Simulation summary

## SrMg6Al2 [P4/mmm], +1.5% biaxial strain in the (001) plane, other dimensions held
TM results
remark: doubtful
density of states N(E) averaged over approximately E<sub>F</sub> ± 0.2 eV: 0.390 states/eV per atom